Simulation summary

## Zr2V3Cr in R-3m
GGA-PBEsol results
density of states within about 0.2 eV of the Fermi energy: 1.466 states/eV per atom
GH: 28.82 GPa
Hill-averaged Young's modulus: 81.60 GPa
elastic stiffness constant C11: 194.5 GPa
elastic stiffness constant C12: 129.7 GPa
elastic stiffness constant C13: 149.6 GPa

## ruthenium monoaluminide in Pm, #6
GGA-PBEsol results
density of states within about 0.2 eV of the Fermi energy: 0.631 states/eV per atom

## Ga4Ir2Sc in R-3m, #166
vdW-DF3-opt2 results
density of states within about 0.2 eV of the Fermi energy: 0.498 states/eV per atom

## MnAgO2 in C2/m, #12, under biaxial strain of -1% in the (100) plane
DFT-LDA results
remark: not the ground state
density of states within about 0.2 eV of the Fermi energy: 0.235 states/eV per atom
average vF: 2.010 10⁵ m/s
spin polarization near the Fermi level: -4.00 %
largest single-site spin moment (m_max): 3.514 Bohr magnetons

## Mg2Co3As in R-3m
r²SCAN results
density of states within about 0.2 eV of the Fermi energy: 0.549 states/eV per atom
spin polarization near the Fermi level: -46.12 %
largest single-site spin moment (m_max): 0.970 Bohr magnetons

## Nb2TaN3 in Cm, #8
r²SCAN results
density of states within about 0.2 eV of the Fermi energy: 0.058 states/eV per atom

## PtTaSr in P4/nmm, #129
WC results
density of states within about 0.2 eV of the Fermi energy: 0.773 states/eV per atom

## AlB2-type ZrB2 in P6/mmm, -0.8% uniaxial strain along [1-100]
HSE results
density of states within about 0.2 eV of the Fermi energy: 0.081 states/eV per atom
strain-induced change in total energy: 1.239 meV per atom
σ (uniaxial, tension positive): -4.833 GPa

## PbCdPAs in R3m, #160, using the CdSnPAs cell parameters
r2SCAN+SOC results
density of states within about 0.2 eV of the Fermi energy: 0.106 states/eV per atom

## Zn2AgY3 in P-3m1, #164
GGA-PBEsol results
density of states within about 0.2 eV of the Fermi energy: 1.013 states/eV per atom
Drude plasma energy ħω_p averaged over directions: 3.175 eV
unscreened plasma energy in the basal plane: 3.421 eV
intraband plasma frequency ωp (E ∥ c): 2.615 eV
orientation-averaged ρλ product: 17.25 10⁻¹⁶ Ω m²
product of resistivity and electron mean free path in the ab plane: 15.17 10⁻¹⁶ Ω m²

## AgPdSc2 in Fm-3m, #225
HSE results
density of states within about 0.2 eV of the Fermi energy: 0.534 states/eV per atom
average vF: 7.319 10⁵ m/s

## InRh2Fe in P4/mmm, #123, pressurized to 9 GPa
vdW-DF2 results
density of states within about 0.2 eV of the Fermi energy: 0.780 states/eV per atom
average vF: 2.485 10⁵ m/s
spin polarization near the Fermi level: -66.93 %
largest single-site spin moment (m_max): 3.182 Bohr magnetons

## Ta2B in R3m, on the lattice of Zr2B
GGA-PBEsol results
density of states within about 0.2 eV of the Fermi energy: 0.863 states/eV per atom
Drude plasma energy ħω_p averaged over directions: 3.218 eV
unscreened plasma energy in the basal plane: 3.671 eV
intraband plasma frequency ωp (E ∥ c): 2.028 eV
orientation-averaged ρλ product: 13.73 10⁻¹⁶ Ω m²
product of resistivity and electron mean free path in the ab plane: 10.76 10⁻¹⁶ Ω m²

## Mo4HfSc in F-43m, #216
vdW-DF results
density of states within about 0.2 eV of the Fermi energy: 0.743 states/eV per atom

## SnCdNaK in F-43m, #216
TASK results
density of states within about 0.2 eV of the Fermi energy: 0.012 states/eV per atom

## CuLaBaO4 in I4mm, #107
PBEsol+D3(BJ) results
density of states within about 0.2 eV of the Fermi energy: 0.278 states/eV per atom